Ga2AlP2As (P3m1) was studied in PBEsol, where its hole effective mass (harmonic mean over directions) equals 0.224 m_e, its G_VRH equals 47.44 GPa, its isotropic Young's modulus in the Voigt–Reuss–Hill (VRH) scheme equals 118.8 GPa, its C11 equals 151.2 GPa and its C12 equals 47.95 GPa.